{"formula": "the gas-phase reaction Ti(NMe2)3(OiPr) → Ti(NMe2)3(OH) + propene", "xc": "transition-state theory on ωB97M-V//PBE0-D3(BJ)", "remark": "not checked against measurements", "log10[k∞(200 °C)/s⁻¹]": -16.0, "log10[k∞(300 °C)/s⁻¹]": -10.8, "log10[k∞(400 °C)/s⁻¹]": -7.2}
{"formula": "gas-phase reaction Zr(NEt2)(OMe)3 → Zr(NHEt)(OMe)3 + C2H4", "xc": "transition-state theory on PBE0-D3(BJ)", "remark": "not checked against measurements", "log10[k∞(200 °C)/s⁻¹]": -16.5, "log10[k∞(300 °C)/s⁻¹]": -11.2, "log10[k∞(400 °C)/s⁻¹]": -7.5}
{"formula": "gas-phase reaction Sb(OiPr)3 → Sb(OH)(OiPr)2 + propene", "xc": "transition-state theory on PBE0-D3(BJ)", "remark": "not checked against measurements", "log10[k∞(200 °C)/s⁻¹]": -12.9, "log10[k∞(300 °C)/s⁻¹]": -8.2, "log10[k∞(400 °C)/s⁻¹]": -5.0}
{"formula": "gas-phase reaction Sc(NEtMe)3 → ScH(NEtMe)2 + MeN=CHMe", "xc": "transition-state theory on r2SCAN-D4//PBE0-D3(BJ)", "remark": "not checked against measurements; the saddle lies below the separated products", "log10[k∞(200 °C)/s⁻¹]": -0.4, "log10[k∞(300 °C)/s⁻¹]": 3.2, "log10[k∞(400 °C)/s⁻¹]": 5.7}
{"formula": "gas-phase reaction In(nBu)Cl2 → InHCl2 + C4H8", "case": "C4H8: 1-butene", "xc": "transition-state theory on PBE0-D3(BJ)", "remark": "not checked against measurements", "log10[k∞(200 °C)/s⁻¹]": -8.1, "log10[k∞(300 °C)/s⁻¹]": -4.4, "log10[k∞(400 °C)/s⁻¹]": -1.8}
{"formula": "gas-phase reaction Hf(NiPr2)(OMe)3 → HfH(OMe)3 + iPrN=CMe2", "xc": "transition-state theory on ωB97M(2)//PBE0-D3(BJ)", "remark": "not checked against measurements; the saddle lies below the separated products", "log10[k∞(200 °C)/s⁻¹]": -5.7, "log10[k∞(300 °C)/s⁻¹]": -2.4, "log10[k∞(400 °C)/s⁻¹]": 0.0}
{"formula": "gas-phase reaction ZnMe(NEt2) → ZnMe(NHEt) + C2H4", "xc": "transition-state theory on CCSD(T)//PBE0-D3(BJ)", "remark": "not checked against measurements", "log10[k∞(200 °C)/s⁻¹]": -15.8, "log10[k∞(300 °C)/s⁻¹]": -10.7, "log10[k∞(400 °C)/s⁻¹]": -7.0}
{"formula": "the gas-phase reaction TiCl3(NEtMe) → TiHCl3 + MeN=CHMe", "xc": "transition-state theory on CCSD(T)//PBE0-D3(BJ)", "remark": "not checked against measurements; the saddle lies below the separated products", "log10[k∞(200 °C)/s⁻¹]": -10.1, "log10[k∞(300 °C)/s⁻¹]": -6.0, "log10[k∞(400 °C)/s⁻¹]": -3.2}
{"formula": "gas-phase reaction GaH2(iPr) → GaH + C3H8", "xc": "transition-state theory on PBE0-D3(BJ)", "remark": "not checked against measurements", "log10[k∞(200 °C)/s⁻¹]": -10.4, "log10[k∞(300 °C)/s⁻¹]": -6.3, "log10[k∞(400 °C)/s⁻¹]": -3.4}
{"formula": "the gas-phase reaction SnH3I → SnH2 + HI", "xc": "transition-state theory on ωB97M-V//PBE0-D3(BJ)", "remark": "not checked against measurements", "log10[k∞(200 °C)/s⁻¹]": -7.0, "log10[k∞(300 °C)/s⁻¹]": -3.3, "log10[k∞(400 °C)/s⁻¹]": -0.7}
{"formula": "gas-phase reaction Ge(nPr)4 → GeH(nPr)3 + propene", "xc": "transition-state theory on r2SCAN-D4//PBE0-D3(BJ)", "remark": "not checked against measurements", "log10[k∞(200 °C)/s⁻¹]": -24.2, "log10[k∞(300 °C)/s⁻¹]": -17.5, "log10[k∞(400 °C)/s⁻¹]": -12.8}
{"formula": "the gas-phase reaction TeH(SH) → Te + H2S", "xc": "transition-state theory on PBE0-D3(BJ)", "remark": "not checked against measurements; the products need a change of spin", "log10[k∞(200 °C)/s⁻¹]": -1.7, "log10[k∞(300 °C)/s⁻¹]": 0.9, "log10[k∞(400 °C)/s⁻¹]": 2.7}